barium chromate(VI) (BaCrO4) in I41/a, no. 88, at 2.5 GPa by HSE06 hybrid DFT => theoretical band gap 4.13 eV; vs experiment: BaCrO4 (Pnma) at ambient pressure: band gap = 2.63 eV
Zr4GaB in P4/mcc, no. 124, on the lattice of Ta4GaB by rSCAN (remark: doubtful: the average over energy may be far from the value at the Fermi level itself, and can even change the other way) => density of states within about 0.4 eV of the Fermi level 0.788 states/eV per atom
CSi5 in C222 by GFN1-xTB (tight binding) => volume 17.9 Å³/atom
HfTa3Nb4 in I41/amd, no. 141 by DFT (PBEsol) => density of states within about 0.4 eV of the Fermi level 1.433 states/eV per atom, energy relative to the P4/mmm order -2.800 meV/atom
SrPbBi4O8 in Cm, on the lattice of BaSrBi4O8 by rev-vdW-DF2 => hole mass (harmonic mean over directions) 2.799 m_e
BAlN2 in Pca21, +1.5% biaxial strain in the (001) plane by r2SCAN meta-GGA => lattice constant a 4.882 Å, lattice constant b 5.967 Å, lattice constant c 4.388 Å, density 3.420 g/cm³, mean distance to the nearest neighbour 1.676 Å, shortest distance from B to its first shell of neighbours 1.595 Å
TaCoPtAl5 in Pmm2, no. 25 by HSE06 hybrid DFT => volume 14.4 Å³/atom
SrAg2Sn2 in Pmmn by DFT-LDA => energy of formation -0.39 eV/atom
Pb5S2SeTe2 in I4mm by LAK => volume 33.7 Å³/atom
RuMn in P4/mmm by DFT (PBEsol) => bulk modulus 263 GPa
Y2Rh5P2 in P4/mmm, no. 123 by r2SCAN+rVV10 => energy of formation -1.08 eV/atom
TiNiGe in P-62m, -1.6% biaxial strain in the (10-10) plane by revTPSS => density of states within about 0.2 eV of the Fermi level 0.602 states/eV per atom